DFT results

MgZnGa4O8 (space group F-43m), neutral Zn-on-Ga antisite, 28-atom cell, from the pure elements | PBEsol | ΔE<sub>f</sub>: 3.0 eV
CoP2 (space group P21/c), (010) surface, 8.3 Å film | r2SCAN+rVV10 | γ<sub>surf</sub>: 2.1 J/m^2
PtSSe (space group C2/m, no. 12), atomically thin sheet, 3 layers | rev-vdW-DF2 | IP: 5.4 eV
ordered AlP<sub>0.4</sub>As<sub>0.4</sub>Sb<sub>0.2</sub> (space group Imm2, no. 44), (010) facet, 4.0 Å film | r2SCAN | average nearest-neighbor distance: 2.363 angstrom | geometric slab thickness excluding atomic radii: 4.063 angstrom | closest atom–atom distance: 2.276 angstrom
CoGe<sub>2</sub>Pd (space group P2<sub>1</sub>, no. 4) | MACE-MPA-0 (machine-learned potential) (remark: without LO-TO splitting) | highest phonon wavenumber at q = 0 (without LO–TO splitting): 244 cm⁻¹
ordered W<sub>0.6</sub>Mo<sub>0.4</sub> (space group C2/m, no. 12), (110) facet, 4.2 Å film | PET-OMAD-S (machine-learned potential) | γ<sub>surf</sub>: 3.3 J/m^2
MnPd (space group P4/mmm, no. 123), point defect V<sub>Mn</sub>[0], 32-atom cell | PBEsol | near-Fermi-level density of states (DOS, window half-width ≈ 0.4 eV): 0.573 states/eV per atom | spin polarization ratio near the Fermi energy: 1.10 % | total spin magnetic moment of the cell: 4.468 Bohr magnetons | maximum local spin moment: 3.749 Bohr magnetons
AgAuNb<sub>2</sub>Sc<sub>2</sub> (space group Cm, no. 8), (010) facet, 9.1 Å film | r2SCAN | γ<sub>surf</sub>: 1.7 J/m^2
In<sub>3</sub>N<sub>4</sub>Tl (space group P3m1, no. 156), point defect Cd<sub>In</sub> (site 2 of 3), 1 in 12 | PBEsol | ΔE<sub>sub</sub>: 2.1 eV
NbSeSBr2 (space group C2/m), sheet, 2 layers | PBE+D3(BJ) | electron affinity (EA): 4.4 eV
In2Sb2SeTe5 (space group Cm), Bi substituting for Te (site 4 of 5), 20% Bi | r2SCAN+D3(BJ) | near-Fermi-level density of states (DOS, window half-width ≈ 0.4 eV): 0.326 states/eV per atom
β-silicon nitride, (0001) facet, 4.4 Å film | PBE0@PBE | IP: 7.1 eV
LaLuO<sub>3</sub> (lanthanum lutetium oxide) (space group P2<sub>1</sub>/m, no. 11), (100) facet, 11.9 Å film | PBE | γ<sub>surf</sub>: 0.6 J/m^2
Hf2S3Se (space group P3m1), P substituting for S (site 1 of 3), 1 in 12 | HSE06 (remark: doubtful) | total spin magnetic moment of the cell: 0.500 Bohr magnetons | maximum local spin moment: 0.111 Bohr magnetons
F<sub>3</sub>H<sub>6</sub>P<sub>3</sub>Y<sub>2</sub> (space group P321, no. 150), point defect P<sub>i</sub>[0], 42-atom cell | r2SCAN | calculated largest energy gap near the Fermi level: 1.984 eV | calculated electronic gap between occupied and empty levels: 0.848 eV
Ge<sub>2</sub>N<sub>2</sub>O (space group Cmc2<sub>1</sub>, no. 36), (010) facet, 8.7 Å film | HSE06@PBE | electron affinity (EA): 4.4 eV
As<sub>3</sub>Ga<sub>5</sub>InP<sub>3</sub> (space group P31m, no. 157), (10-10) facet, 12.0 Å film | r2SCAN | IP: 5.4 eV
Li2AgCd, (110) film, about 9 Å thick, with Hg for the outermost Ag | PBEsol | workfunction: 3.9 eV
Hf<sub>3</sub>N<sub>4</sub>Nb (space group Pm-3m, no. 221), point defect V<sub>N</sub>[0] (next to 6 Hf), 32-atom cell, from the pure elements | RPBE (remark: doubtful: it includes the strain energy of another functional's geometry) | ΔE<sub>f</sub>: 3.1 eV
CGe<sub>2</sub>Si<sub>9</sub> (space group P3m1, no. 156), point defect Bi<sub>Ge</sub> (next to 3 C and 1 Si), 1 in 6 | PBEsol (remark: doubtful: the average over energy may be far from the value at the Fermi level itself, and can even change the other way) | near-Fermi-level density of states (DOS, window half-width ≈ 0.4 eV): 0.096 states/eV per atom
NbMoC2 (space group P-3m1), neutral Nb vacancy, 36-atom cell | rev-vdW-DF2 | near-Fermi-level density of states (DOS, window half-width ≈ 0.4 eV): 0.586 states/eV per atom
trigonal tellurium (space group P3<sub>1</sub>21, no. 152), (0001) facet, 14.0 Å film | revTPSS (remark: doubtful) | workfunction: 4.6 eV; vs observed: Te (P3121): work function 4.7 eV (polycrystal, preferred literature value)
Co<sub>5</sub>Ir<sub>5</sub>Ru<sub>2</sub> (space group P3m1, no. 156), point defect Pt<sub>Ir</sub> (site 1 of 5), 20% Pt | PBEsol | a-axis length: 2.660 angstrom | c: 24.88 angstrom | average distance from the dopant site to its 12 nearest neighbors: 2.644 angstrom | per-atom volume change ΔV/V<sub>0</sub>: 0.925 %
SnS (space group Pnma), (010) surface, 8.0 Å film | PBEsol | γ<sub>surf</sub>: 0.4 J/m^2
AlH<sub>3</sub> (aluminium hydride) (space group R-3c, no. 167), (11-20) facet, 6.7 Å film | PBE | γ<sub>surf</sub>: 0.6 J/m^2
CrFe2Al (space group Fm-3m), neutral Cr-on-Fe antisite, 32-atom cell, from the pure elements | PBEsol | ΔE<sub>f</sub>: 0.2 eV
Cd<sub>2</sub>Pb<sub>3</sub>Te<sub>5</sub> (space group C2/m, no. 12) | PBE (remark: without LO-TO splitting) | highest phonon wavenumber at q = 0 (without LO–TO splitting): 105 cm⁻¹
HgSe<sub>6</sub>Zn<sub>5</sub> (space group Pm, no. 6) | PBEsol | isotropic shear modulus μ (Hill approximation): 25.30 GPa | VRH Young's modulus: 66.88 GPa | Poisson's ratio ν<sub>H</sub> in the Hill approximation: 0.322
PtSi<sub>2</sub>Ta (space group Pmn2<sub>1</sub>, no. 31) | PET-OMat-S (machine-learned potential) | average volume per atom: 16 Å³/atom
ordered Hf<sub>0.5</sub>Ti<sub>0.5</sub>Si<sub>2</sub> (space group Amm2, no. 38), (010) facet, 5.4 Å film | PBEsol (remark: doubtful: it includes the strain energy of another functional's geometry) | γ<sub>surf</sub>: 2.3 J/m^2
AlAs<sub>2</sub>Ga<sub>2</sub>Sb (space group Pmn2<sub>1</sub>, no. 31), (100) facet, 8.2 Å film | PBEsol | electron affinity (EA): 4.1 eV
CuSTeZn (space group R3m, no. 160), (11-20) facet, 5.7 Å film | PBEsol | workfunction: 5.3 eV